First-principles data

melt-quenched amorphous Hf0.72Sr0.28O1.067N0.436 | r²SCAN+rVV10 (remark: a learned potential made the glass) | electronic dielectric constant: 4.58 | total static dielectric constant: 18.5
amorphous Zn65W20Ga15 oxide | r²SCAN+rVV10 (remark: a learned potential made the glass) | electronic dielectric constant: 3.83 | total static dielectric constant: 13.6
melt-quenched amorphous 29.2Al2O3-24.6La2O3-46.2HfO2 (mol%) | r²SCAN+rVV10 (remark: a learned potential made the glass) | electronic dielectric constant: 3.71 | total static dielectric constant: 18.1
melt-quenched amorphous 51ZrO2-28BaO-21TiO2 (mol%) | r²SCAN+rVV10 (remark: a learned potential made the glass) | electronic dielectric constant: 4.16 | total static dielectric constant: 19.1
melt-quenched amorphous 68.2SnO2-17.6Ga2O3-14.1WO3 (mol%) | r²SCAN+rVV10 (remark: a learned potential made the glass) | electronic dielectric constant: 4.18 | total static dielectric constant: 14.2
amorphous As39Ge30Se31 | r²SCAN+rVV10 (remark: a learned potential made the glass) | electronic dielectric constant: 11.8 | total static dielectric constant: 18.2
melt-quenched amorphous 42.6Al2O3-36.8SiO2-16.2TiO2-4.4La2O3 (mol%) | r²SCAN+rVV10 (remark: a learned potential made the glass) | electronic dielectric constant: 2.96 | total static dielectric constant: 10.2
amorphous La50Nb50 oxide | r²SCAN+rVV10 (remark: a learned potential made the glass) | electronic dielectric constant: 4.34 | total static dielectric constant: 22.7
amorphous Bi50Zr50 oxide | r²SCAN+rVV10 (remark: a learned potential made the glass; the cells have voids) | electronic dielectric constant: 5.08 | total static dielectric constant: 27.6
melt-quenched amorphous 36.1La2O3-63.9TiO2 (mol%) | r²SCAN+rVV10 (remark: a learned potential made the glass) | electronic dielectric constant: 4.52 | total static dielectric constant: 24.9
melt-quenched amorphous Al0.9Sc0.1O0.965N0.357 | r²SCAN+rVV10 (remark: a learned potential made the glass) | electronic dielectric constant: 3.42 | total static dielectric constant: 10.4
melt-quenched amorphous 44.6In2O3-20.7Al2O3-19.8WO3-14.9ZnO (mol%) | r²SCAN+rVV10 (remark: a learned potential made the glass) | electronic dielectric constant: 3.96 | total static dielectric constant: 16.5
melt-quenched amorphous Ge38S62 | r²SCAN+rVV10 (remark: a learned potential made the glass) | electronic dielectric constant: 5.33 | total static dielectric constant: 8.62
melt-quenched amorphous 45BaO-32ZnO-23SiO2 (mol%) | r²SCAN+rVV10 (remark: a learned potential made the glass) | electronic dielectric constant: 3.28 | total static dielectric constant: 13.7
melt-quenched amorphous Si0.61Al0.24Ca0.15O1.346N0.256 | r²SCAN+rVV10 (remark: a learned potential made the glass) | electronic dielectric constant: 2.62 | total static dielectric constant: 6.64
amorphous Al50Mg40Si10 oxide | r²SCAN+rVV10 (remark: a learned potential made the glass) | electronic dielectric constant: 2.74 | total static dielectric constant: 8.40
melt-quenched amorphous 49.6In2O3-45SnO2-5.4Ga2O3 (mol%) | r²SCAN+rVV10 (remark: a learned potential made the glass) | electronic dielectric constant: 4.40 | total static dielectric constant: 15.6
melt-quenched amorphous Si0.58Al0.15B0.14Sr0.13O0.936N0.526 | r²SCAN+rVV10 (remark: a learned potential made the glass) | electronic dielectric constant: 2.92 | total static dielectric constant: 7.33
melt-quenched amorphous 41.8In2O3-42.6HfO2-15.6SnO2 (mol%) | r²SCAN+rVV10 (remark: a learned potential made the glass) | electronic dielectric constant: 4.32 | total static dielectric constant: 18.1
melt-quenched amorphous 41.8In2O3-58.2ZnO (mol%) | r²SCAN+rVV10 (remark: a learned potential made the glass) | electronic dielectric constant: 4.54 | total static dielectric constant: 15.7
amorphous Zn38Sn33In29 oxide | r²SCAN+rVV10 (remark: a learned potential made the glass) | electronic dielectric constant: 4.38 | total static dielectric constant: 16.6
melt-quenched amorphous 54In2O3-41.3SiO2-4.8Al2O3 (mol%) | r²SCAN+rVV10 (remark: a learned potential made the glass) | electronic dielectric constant: 3.68 | total static dielectric constant: 13.0
melt-quenched amorphous 40.8In2O3-35.2SiO2-23.9MgO (mol%) | r²SCAN+rVV10 (remark: a learned potential made the glass) | electronic dielectric constant: 3.58 | total static dielectric constant: 11.6
melt-quenched amorphous 37In2O3-42.5SnO2-20.5ZrO2 (mol%) | r²SCAN+rVV10 (remark: a learned potential made the glass) | electronic dielectric constant: 4.38 | total static dielectric constant: 17.4